First-principles data

At the r2SCAN level, the (010) facet of orthorhombic HfNbO4 in Pmmn (film 5.4 angstroms in thickness) shows an E<sub>vac</sub> − E<sub>F</sub> of 3.14 eV. According to r2SCAN, a 2D sheet of TaSn<sub>2</sub>S<sub>5</sub>Se (remark: doubtful) has an E<sub>vac</sub> − E<sub>F</sub> of 5.80 eV. According to LDA, the (11-20) surface of MoP in P-6m2 (6.4 Å film) has an E<sub>vac</sub> − E<sub>F</sub> of 4.80 eV. At the r2SCAN level, an AlB2-type ZrB<sub>2</sub>(11-20) slab in P6/mmm, No. 191 (7.9 Å thick film) shows an E<sub>vac</sub> − E<sub>F</sub> of 3.97 eV. In experiments on ZrB2 (P6/mmm), the work function is 3.74 eV (298 K). According to PBEsol, a ZrTiC(11-20) slab in R3m, No. 160 (6.4 Å thick film) has an E<sub>vac</sub> − E<sub>F</sub> of 3.04 eV. According to LDA, the (010) surface of HfTiN2 in C2/m (13.9 Å film) has an E<sub>vac</sub> − E<sub>F</sub> of 3.06 eV. At the r2SCAN level, a L12 LuGa<sub>3</sub>(111) slab (9.6 Å thick film) shows an E<sub>vac</sub> − E<sub>F</sub> of 4.13 eV. At the WC level, Bi replacing Nb in a sheet of NbSe<sub>2</sub> (doped with 25% bismuth) shows an E<sub>vac</sub> − E<sub>F</sub> of 5.50 eV. At the PBEsol level, a hcp Cu(10-10) slab (13.1 Å thick film) shows an E<sub>vac</sub> − E<sub>F</sub> of 4.77 eV. Experimentally, Cu (Fm-3m) has a work function of 4.7 eV (approximate value, photoelectric). According to LDA, a SiC(11-20) slab in R-3m, No. 166 (6.2 Å thick film) has an E<sub>vac</sub> − E<sub>F</sub> of 5.19 eV. In the lab, SiC (phase not stated) shows a work function of 3.5 eV (effective Richardson value, thermionic emission). According to PBE, a LaNiSi(100) slab in I4<sub>1</sub>md, No. 109 (4.2 Å thick film) has an E<sub>vac</sub> − E<sub>F</sub> of 2.72 eV. According to PBEsol, a PdSi(001) slab in P4/nmm, No. 129 (5.0 Å thick film) has an E<sub>vac</sub> − E<sub>F</sub> of 4.46 eV. According to PBEsol, the (001) surface of PdSeS in P21/c (5.7 Å film) has an E<sub>vac</sub> − E<sub>F</sub> of 4.86 eV. According to PBEsol, a (111)-oriented slab of ordered Mg<sub>0.25</sub>Cd<sub>0.75</sub> (≈10-Å-thick layer) has an E<sub>vac</sub> − E<sub>F</sub> of 4.05 eV. At the r2SCAN level, a MnP-type NiGe(100) slab (10.8 Å thick film) shows an E<sub>vac</sub> − E<sub>F</sub> of 4.75 eV. At the PBE level, a TiCo<sub>6</sub>Ge<sub>6</sub>(10-11) slab in P6/mmm, No. 191 (3.8 Å thick film) shows an E<sub>vac</sub> − E<sub>F</sub> of 4.60 eV. According to PBEsol, Bi replacing S (next to 3 Rh) in a sheet of SbRhS<sub>4</sub> (doped with 4.17% bismuth) (remark: doubtful) has an E<sub>vac</sub> − E<sub>F</sub> of 5.46 eV. According to r2SCAN, the (001) surface of Co in Fm-3m (8.7 Å film) has an E<sub>vac</sub> − E<sub>F</sub> of 4.41 eV. When Co (fcc, Fm-3m) is measured, the work function is 5 eV. According to rSCAN, a 2D sheet of ordered Hf<sub>0.5</sub>Zr<sub>0.5</sub>STe has an E<sub>vac</sub> − E<sub>F</sub> of 5.14 eV. At the PBEsol level, a (100) film of InBi (about 12 Å thick, with Sb for the outermost Bi) shows an E<sub>vac</sub> − E<sub>F</sub> of 4.28 eV. At the revPBE level, a (010)-oriented slab of CaZrSi<sub>2</sub> (approximately 8 Å thick, indexed in the ordered unit cell, with La on the outermost Ca sites) shows an E<sub>vac</sub> − E<sub>F</sub> of 3.20 eV. At the optB88-vdW level, a (100)-oriented slab of HfSi (thickness of about 14 Å, with substitution of the outermost Hf by Sc) shows an E<sub>vac</sub> − E<sub>F</sub> of 2.65 eV. At the LDA level, a SrAgAs(11-20) slab in P6<sub>3</sub>/mmc, No. 194 (6.7 Å thick film) shows an E<sub>vac</sub> − E<sub>F</sub> of 4.26 eV. At the PBE+D3(BJ) level, a sheet of RhAsI in P3m1 (3 layers) (remark: doubtful) shows an E<sub>vac</sub> − E<sub>F</sub> of 4.55 eV.